DFT results

Q: What does LDA give for a (010) surface slab of KO<sub>3</sub>Cl (approximately 11 Å thick, with S on the outermost O sites)?
A: The E<sub>vac</sub> − E<sub>VBM</sub> is 6.32 eV.

Q: What does r2SCAN give for a (1 1 0)-oriented surface of sinoite (disilicon dinitride oxide) (14.2 Å thick)?
A: The E<sub>vac</sub> − E<sub>VBM</sub> is 6.93 eV.

Task: estimate the PBEsol+D3(BJ) result for the (11-20) surface of BaHgO2 (R-3m) (4.2 Å film).
Answer: E<sub>vac</sub> − E<sub>VBM</sub> 3.84 eV

Q: What does PW91 give for the (110) surface of YSc4N5 (I4/mmm) (6.9 Å film)?
A: The E<sub>vac</sub> − E<sub>VBM</sub> is 3.01 eV.